Within MS1, La2Pd3Pt9Sb2 [I4/mmm] (remark: doubtful: it includes the strain energy of another functional's geometry) is found to have a mixing enthalpy with respect to P4/mmm LaPd6Sb and P4/mmm LaPt6Sb of -25.13 meV/atom.